DFT results

| formula | space group | system | theory | substitution energy [eV] |
|---|---|---|---|---|
| monoclinic CoPtGe2 | P21/m, no. 11 | iron-for-cobalt substitution, substitution level 1/8 | SevenNet-l3i5 (machine-learned potential) | 0.18 |